| crystal | case | theory | remark | result |
|---|---|---|---|---|
| amorphous Si3N4 with 4.3 NH2 and 4.3 NH per nm² | reaction N-H* + HfCl4 → N-HfCl3* + HCl at a full inhibitor layer of pivalic acid (bound by tBuCOOH + NH2* → C5H9O2* + NH3; 3.4 per nm²), 1.16 nm² cell | rev-vdW-DF2//r2SCAN+rVV10 | not checked against measurements; from a constrained structure, not a true saddle; its edge-sharing tetrahedra may be unusually reactive; one patch of a glass that a learned potential made; the slab has a lower form | TS energy relative to separated reactants 3.50 eV; reaction barrier from the adsorbed state 3.83 eV; increase in TS energy caused by the inhibitor, relative to the uninhibited surface, each at its best site 4.57 eV |
| clean Ru(0001) | reaction MoCl5 → MoCl4* + Cl* at a full inhibitor layer of bis(dimethylamino)dimethylsilane (bound by SiMe2(NMe2)2 → SiC6H17N2* + ½ H2; 1.9 per nm²), 1.57 nm² cell | r2SCAN+rVV10 | not checked against measurements; an unconfirmed saddle; the inhibitors move aside, over an unknown barrier | TS energy relative to separated reactants -4.65 eV; increase in TS energy caused by the inhibitor, relative to the uninhibited surface, each at its best site 1.17 eV |
| a-HfO<sub>2</sub> slab with 6.7 surface OH per nm² | reaction HfCl4 → HfCl3* + Cl* at a full inhibitor layer of butanethiol (bound by BuSH + OH* → C4H9S* + H2O; 3.3 per nm²), 1.19 nm² cell | r2SCAN+rVV10 | not checked against measurements; an unconfirmed saddle; one patch of a glass that a learned potential made | TS energy relative to separated reactants -0.91 eV; reaction barrier from the adsorbed state 0.59 eV; increase in TS energy caused by the inhibitor, relative to the uninhibited surface, each at its best site 1.36 eV |
| a-Al<sub>2</sub>O<sub>3</sub> slab with 7.2 surface OH per nm² | reaction O-H* + MoO2Cl2 → O-MoO2Cl* + HCl at a full inhibitor layer of hexafluoroacetylacetone (enol) (bound by Hhfac + OH* → C5HO2F6* + H2O; 2.7 per nm²), 1.11 nm² cell | HSE06-D3(BJ)//r2SCAN+rVV10 | not checked against measurements; one patch of a glass that a learned potential made; the slab has a lower form | TS energy relative to separated reactants 1.00 eV; reaction barrier from the adsorbed state 1.45 eV; reaction energy from the separated reactants to the adsorbed products 0.19 eV; ΔE<sub>r</sub> for non-interacting reactants going to non-interacting products 0.33 eV |
| densified vitreous SiO<sub>2</sub> | reaction Si-O + HF → Si-F + H-O of one molecule with one Si-O bond, at one 1.64 Å bond picked for a low product, with the attacked Si bonded to 4 O, and the leaving O to 2 Si at an angle of 123° to the bond | PBE0-D3(BJ) on r2SCAN+rVV10 geometries | barely checked against measurements; the glass is a bond-switching model; probably about 0.2 eV too low, to judge by coupled cluster on molecules; a higher saddle may lie on the way | transition-state energy relative to the gas-phase molecule and pristine glass 0.71 eV; activation barrier ΔE‡ referenced to the molecule's most stable precursor state at the bond 0.51 eV |
| bare TiN(100) | reaction [C2H6N]* + Ru(C6H6)(chd) → [C2H6N]Ru(C6H6)* + chd (Ru(C6H6)(chd) = (benzene)(1,3-cyclohexadiene)ruthenium) at a full inhibitor layer of bis(dimethylamino)dimethylsilane (bound by SiMe2(NMe2)2 → SiC4H12N* + C2H6N*; 1.1 per nm²), 1.78 nm² cell | r2SCAN+rVV10 | not checked against measurements; from a constrained structure, not a true saddle; the true top may be higher | TS energy relative to separated reactants 1.95 eV |
| bare Mo(110) | reaction Ru(EtCp)2 → Ru(EtCp)* + EtCp* (Ru(EtCp)2 = bis(ethylcyclopentadienyl)ruthenium), 1.12 nm² cell | optB88-vdW//r2SCAN+rVV10 | r2SCAN+rVV10 missed its lab check on barriers; a higher saddle may lie on the way; crowded by its periodic images | TS energy relative to separated reactants -2.18 eV |
| a-TiO<sub>2</sub> slab with 4.1 surface OH per nm² | reaction [C5H7O2]* + MoCl5 → Cl* + [C5H7O2]MoCl4* at a full inhibitor layer of acetylacetone (enol) (bound by Hacac + OH* → C5H7O2* + H2O; 2.0 per nm²), 1.46 nm² cell | optB88-vdW//r2SCAN+rVV10 | not checked against measurements; from a constrained structure, not a true saddle; one patch of a glass that a learned potential made; the constraint may raise the top | TS energy relative to separated reactants -0.71 eV; reaction barrier from the adsorbed state 0.38 eV |
| disordered RuO2 layer on Ru(0001), with 3.8 OH per nm² (a model of ruthenium's native oxide) | reaction O-H* + Ru(EtCp)2 → O-Ru(EtCp)* + EtCpH (Ru(EtCp)2 = bis(ethylcyclopentadienyl)ruthenium) at a full inhibitor layer of (dimethylamino)trimethylsilane (bound by SiMe3(NMe2) + H* → SiC3H9* + C2H7N; 2.5 per nm²), less one molecule per cell,, 1.57 nm² cell | optB88-vdW//r2SCAN+rVV10 | not checked against measurements; an unconfirmed saddle; its electronic state is in doubt; one patch of a glass that a learned potential made | TS energy relative to separated reactants 1.27 eV; reaction barrier from the adsorbed state 2.36 eV; increase in TS energy caused by the inhibitor, relative to the uninhibited surface, each at its best site 1.17 eV |
| hydroxylated monoclinic ZrO<sub>2</sub> (-111) surface with a bridging OH density of 4.5 nm⁻² | reaction HfCp2Cl2 → Hf(C5H5)2Cl* + Cl* (HfCp2Cl2 = dichlorobis(cyclopentadienyl)hafnium), 1.33 nm² cell | rev-vdW-DF2//r2SCAN+rVV10 | r2SCAN+rVV10 missed its lab check on barriers | TS energy relative to separated reactants -1.16 eV |
| a-Ta<sub>2</sub>O<sub>5</sub> slab with 4.7 surface OH per nm² | reaction O-H* + MoCl5 → O-MoCl4* + HCl at a full inhibitor layer of bis(dimethylamino)dimethylsilane (bound by SiMe2(NMe2)2 + H* → SiC4H12N* + C2H7N; 3.1 per nm²), less one molecule per cell,, 1.27 nm² cell | r2SCAN+rVV10 | not checked against measurements; an unconfirmed saddle; one patch of a glass that a learned potential made; other bonds change too; the slab has a lower form | TS energy relative to separated reactants -0.71 eV; increase in TS energy caused by the inhibitor, relative to the uninhibited surface, each at its best site 1.44 eV |
| hydrogenated amorphous SiCN with 21 atomic percent hydrogen (simulated as Si<sub>46</sub>N<sub>32</sub>C<sub>26</sub>H<sub>28</sub>) | reaction Si-C + NH3 → Si-NH2 + H-C of one molecule with one Si-C bond, at one 1.92 Å bond picked for a low transition state, with the attacked Si bonded to 1 H, 1 N and 2 C, and the leaving C to 1 H and 3 Si at angles of 97°, 112° and 133° to the bond | rev-vdW-DF2 on r2SCAN+rVV10 geometries | barely checked against measurements; the glass is a bond-switching model; this glass's gap and easiest reactions may be those of defects; probably about 0.2 eV too low, to judge by coupled cluster on molecules | transition-state energy relative to the gas-phase molecule and pristine glass 0.69 eV; activation barrier ΔE‡ referenced to the molecule's most stable precursor state at the bond 1.11 eV |
| bare W(110) | reaction MoOF4 → MoF4* + O* at a full inhibitor layer of acetylacetone (enol) (bound by Hacac → C5H7O2* + ½ H2; 2.7 per nm²), less one molecule per cell,, 1.48 nm² cell | optB88-vdW//r2SCAN+rVV10 | not checked against measurements; its electronic state is in doubt | TS energy relative to separated reactants -3.78 eV; reaction barrier from the adsorbed state 0.30 eV; increase in TS energy caused by the inhibitor, relative to the uninhibited surface, each at its best site -0.15 eV; reaction energy from the separated reactants to the adsorbed products -4.62 eV |
| amorphous phase of Hf<sub>2</sub>Si<sub>2</sub>O<sub>5</sub>N<sub>2</sub> | reaction Si-O + HF → Si-F + H-O of one molecule with one Si-O bond, lowest found in a search over such bonds | r2SCAN+rVV10 | barely checked against measurements; a learned potential made the glass; probably about 0.2 eV too low, to judge by coupled cluster on molecules; the search is unsure in glasses with a metal; the molecule may have easier ways to react; the attacked bond doesn't fully break | transition-state energy relative to the gas-phase molecule and pristine glass -0.52 eV |
| OH-covered wurtzite CoO(0001) (5.7 bridging OH/nm²) as a model for the native oxide on Co | reaction [C4H9S]* + Ru(EtCp)2 → EtCp* + [C4H9S]Ru(EtCp) (Ru(EtCp)2 = bis(ethylcyclopentadienyl)ruthenium) at a full inhibitor layer of butanethiol (bound by BuSH + OH* → C4H9S* + H2O; 5.7 per nm²), 1.40 nm² cell | rev-vdW-DF2//r2SCAN+rVV10 | not checked against measurements; a structure isn't fully relaxed; from a constrained structure, not a true saddle; this method nearly closes the oxide's gap | TS energy relative to separated reactants 9.42 eV; reaction barrier from the adsorbed state 9.87 eV |
| OH-covered wurtzite ZnO(0001) with 5.6 bridging OH groups per nm² | reaction O-H* + MoO2Cl2 → O-MoO2Cl* + HCl (first ligand exchange), 1.08 nm² cell | ωB97M-V//r2SCAN+rVV10 | r2SCAN+rVV10 missed its lab check on barriers; a higher saddle may lie on the way; the polar slab has an unscreened field | transition state energy with respect to the isolated reactants -1.50 eV; E<sub>b</sub>,rev referenced to the adsorbed products 0.31 eV |
| clean Cu(111) | reaction CH3O3S* + H2O → MeSO3H + OH* at a full inhibitor layer of methanesulfonic acid (bound by MeSO3H → CH3SO3* + ½ H2; 5.4 per nm²), 1.48 nm² cell | optB88-vdW//r2SCAN+rVV10 | r2SCAN+rVV10 missed its lab check on layers' densities and losses; other bonds change too | TS energy relative to separated reactants 0.19 eV; reaction energy from the separated reactants to the adsorbed products -0.25 eV; ΔE<sub>r</sub> for non-interacting reactants going to non-interacting products 0.90 eV; ΔE<sub>des</sub> (gaseous product) 1.15 eV |
| organosilicate glass (SiCOH) with one methyl group to three Si (modelled as Si30C10O55H30) | reaction Si-CH3 + NH3 → Si-NH2 + CH4 of one molecule with one Si-CH3 bond, lowest found in a search over such bonds | r2SCAN+rVV10 | barely checked against measurements; the glass is a bond-switching model; probably about 0.2 eV too low, to judge by coupled cluster on molecules | transition-state energy relative to the gas-phase molecule and pristine glass 1.83 eV |
| hydrogenated amorphous silicon carbonitride (SiCN:H) with 39% H (modelled as Si36N22C28H54) | reaction Si-C + HCl → Si-Cl + H-C of one molecule with one Si-C bond, lowest found in a search over such bonds | r2SCAN on r2SCAN+rVV10 geometries | barely checked against measurements; the glass is a bond-switching model; probably about 0.2 eV too low, to judge by coupled cluster on molecules; the molecule may have easier ways to react | transition-state energy relative to the gas-phase molecule and pristine glass 0.17 eV |
| Cu native-oxide surrogate, Cu<sub>2</sub>O(100) with 5.6 bridging OH per square nanometer | reaction O-H* + Hf(NMe2)4 → O-Hf(NMe2)3* + HNMe2 (Hf(NMe2)4 = tetrakis(dimethylamido)hafnium) at a full inhibitor layer of bis(dimethylamino)dimethylsilane (bound by SiMe2(NMe2)2 + H* → SiC4H12N* + C2H7N; 1.4 per nm²), less one molecule per cell,, 1.43 nm² cell | optB88-vdW//r2SCAN+rVV10 | not checked against measurements; an unconfirmed saddle | TS energy relative to separated reactants -1.49 eV; reaction barrier from the adsorbed state 0.11 eV |
| borophosphosilicate glass with three B and two P to 14 Si (modelled as Si28B6P4O75) | reaction B-O + H2O → B-OH + H-O of one molecule with one B-O bond, at one 1.38 Å bond picked as typical, with the attacked B bonded to 3 O, and the leaving O to 1 B and 1 P at an angle of 142° to the bond | PBE0-D3(BJ) on r2SCAN+rVV10 geometries | barely checked against measurements; the glass is a bond-switching model; probably about 0.2 eV too low, to judge by coupled cluster on molecules | transition-state energy relative to the gas-phase molecule and pristine glass 0.97 eV; activation barrier ΔE‡ referenced to the molecule's most stable precursor state at the bond 1.40 eV |
| amorphous Si4O5N2 | reaction Si-O + HF → Si-F + H-O of one molecule with one Si-O bond, at one 1.61 Å bond picked as typical, with the attacked Si bonded to 2 O and 2 N, and the leaving O to 2 Si at an angle of 167° to the bond | r2SCAN on r2SCAN+rVV10 geometries | barely checked against measurements; a learned potential made the glass; other bonds change too; probably about 0.2 eV too low, to judge by coupled cluster on molecules; a higher saddle may lie on the way | transition-state energy relative to the gas-phase molecule and pristine glass 1.21 eV; activation barrier ΔE‡ referenced to the molecule's most stable precursor state at the bond 1.47 eV |
| clean Si(001)-2×1 with a single Ga atom at the nearest non-bonded equivalent surface site | reaction PH3(g) → PH2* + H* (dissociative adsorption) at the two atoms of one dimer (bare Si and bare Si), 2.36 nm² cell | r2SCAN+rVV10 | this method missed its lab check on barriers | transition state energy with respect to the isolated reactants -0.50 eV; reverse barrier 1.86 eV |